formula; symmetry; functional; remark; result
Ti2Fe3Co8Si3; P4/mmm, no. 123; r2SCAN; -; "largest site-resolved magnetic moment 3.17 μB; spontaneous magnetization 1.26 T; magnitude of the spin polarization at the Fermi level 53 %; energy gain of the FM state over the most stable alternative spin configuration 21 meV per magnetic atom"
Sc6MgN2; P-3m1; r2SCAN; the magnetic order is undecided; "largest site-resolved magnetic moment 0.48 μB; spontaneous magnetization 0.00 T; magnitude of the spin polarization at the Fermi level 0.00 %; energy gain of the FM state over the most stable alternative spin configuration -1 meV per magnetic atom"
CuMnTiO4; Imma, no. 74; r2SCAN+U; -; "largest site-resolved magnetic moment 3.52 μB; spontaneous magnetization 0.00 T; energy gain of the FM state over the most stable alternative spin configuration -30 meV per magnetic atom"
GdInBr6; C2, no. 5; r2SCAN+rVV10; the magnetic order is undecided; "largest site-resolved magnetic moment 6.97 μB; spontaneous magnetization 0.31 T; energy gain of the FM state over the most stable alternative spin configuration 0.0 meV per magnetic atom"
copper chromate; C2/c, no. 15; r2SCAN+U+rVV10; -; "largest site-resolved magnetic moment 0.70 μB; spontaneous magnetization 0.00 T; energy gain of the FM state over the most stable alternative spin configuration -9 meV per magnetic atom"
MnAuB; Cmcm; r2SCAN; -; "largest site-resolved magnetic moment 3.24 μB; spontaneous magnetization 0.00 T; magnitude of the spin polarization at the Fermi level 0.00 %; energy gain of the FM state over the most stable alternative spin configuration -15 meV per magnetic atom"
MgFeGe2O6; R3, no. 146; HSE06; -; "largest site-resolved magnetic moment 3.40 μB; spontaneous magnetization 0.00 T; energy gain of the FM state over the most stable alternative spin configuration -2 meV per magnetic atom"
Lu2YC; P-3m1; r2SCAN+D4; the magnetic order is undecided; "largest site-resolved magnetic moment 0.13 μB; spontaneous magnetization 0.03 T; magnitude of the spin polarization at the Fermi level 36 %"
Ca4Y7Bi4NbS8; P3m1; r2SCAN; the magnetic order is undecided; "largest site-resolved magnetic moment 1.65 μB; spontaneous magnetization 0.05 T; magnitude of the spin polarization at the Fermi level 8 %; energy gain of the FM state over the most stable alternative spin configuration -7 meV per magnetic atom"
Mn2TiN3; P-3m1, no. 164; r2SCAN; -; "largest site-resolved magnetic moment 3.47 μB; spontaneous magnetization 0.00 T; magnitude of the spin polarization at the Fermi level 0.00 %; energy gain of the FM state over the most stable alternative spin configuration -33 meV per magnetic atom"
MnZn5In11AlSn6Sb24; P1, no. 1; r2SCAN+rVV10; -; largest site-resolved magnetic moment 4.25 μB
FeSiN2; Pna21; r2SCAN; -; "largest site-resolved magnetic moment 3.09 μB; spontaneous magnetization 0.00 T; energy gain of the FM state over the most stable alternative spin configuration -73 meV per magnetic atom"
Co3Cu; R-3m, no. 166; r2SCAN; the magnetic order is undecided; "largest site-resolved magnetic moment 1.96 μB; spontaneous magnetization 0.00 T; magnitude of the spin polarization at the Fermi level 0.00 %; energy gain of the FM state over the most stable alternative spin configuration -1 meV per magnetic atom"
NaGdCd10O8S4; P1, no. 1; r2SCAN; the magnetic order is undecided; "largest site-resolved magnetic moment 6.79 μB; spontaneous magnetization 0.18 T; energy gain of the FM state over the most stable alternative spin configuration 0.0 meV per magnetic atom"
Fe2CoSn3; Cmmm, no. 65; r2SCAN; -; "largest site-resolved magnetic moment 2.69 μB; spontaneous magnetization 0.71 T; magnitude of the spin polarization at the Fermi level 29 %; energy gain of the FM state over the most stable alternative spin configuration 8 meV per magnetic atom"
Ti6Al4Bi; P4/nmm; r2SCAN; -; "largest site-resolved magnetic moment 0.94 μB; spontaneous magnetization 0.00 T; magnitude of the spin polarization at the Fermi level 0.00 %; energy gain of the FM state over the most stable alternative spin configuration -49 meV per magnetic atom"